Simulation summary

According to RPA@r2SCAN, CoCuAl$_{2}$ [Imm2] (remark: doubtful: it includes the strain energy of another functional's geometry) has a formation energy of -0.28 eV/atom. At the PBEsol level, Hg2Al3GaSe4 [Cm] shows a formation energy of -0.46 eV/atom. According to r²SCAN, SrPdCu$_{4}$ [P$\bar{6}$m2] has a formation energy of -0.20 eV/atom. According to r²SCAN, Ca$_{2}$In$_{4}$SiGe$_{3}$ [Cm] has a formation energy of -0.33 eV/atom. According to HSE06, VIrPd [P6$_{3}$/mmc] has a formation energy of -0.24 eV/atom. According to PBEsol, BaZn$_{2}$AgGe [I4mm] has a formation energy of -0.32 eV/atom. At the PET-OMat-S (machine-learned potential) level, V$_{3}$W$_{2}$ [I4/mmm] shows a formation energy of -0.06 eV/atom. At the BEEF-vdW level, NiGa2S4 [C2/m] shows a formation energy of -0.61 eV/atom. At the PBEsol level, In2BPSb2 [I-4m2] shows a formation energy of 0.21 eV/atom. At the SevenNet-l3i5 (machine-learned potential) level, WHfSi$_{2}$ [Imm2] shows a formation energy of -0.31 eV/atom. According to MACE-MPA-0 (machine-learned potential), TaNbNi [Cmmm] has a formation energy of -0.11 eV/atom. According to MACE-MPA-0 (machine-learned potential), Zn$_{3}$InGaO$_{6}$ [R3m] has a formation energy of -1.71 eV/atom. According to r²SCAN, ZnLaAg$_{2}$ [R$\bar{3}$m] has a formation energy of -0.23 eV/atom. At the optB88-vdW level, AgCuAlGaTe$_{4}$ [I$\bar{4}$] shows a formation energy of -0.29 eV/atom. At the LDA level, As$_{4}$O$_{7}$ [P$\bar{1}$] shows a formation energy of -1.23 eV/atom. At the optB88-vdW level, Ti$_{3}$NbC$_{4}$ [R$\bar{3}$m] shows a formation energy of -0.92 eV/atom.